First-principles data

Formula  Space group  Theory  Result
Cr3Te4  #221  r²SCAN  density 6.25 g/cm³; energy above competing phases 215 meV/atom; cohesive energy 3.03 eV/atom; states at Fermi level 0.37 per eV per atom
Na3PSe4  #114  r2SCAN+rVV10  density 3.62 g/cm³; energy above competing phases -27 meV/atom; cohesive energy 3.12 eV/atom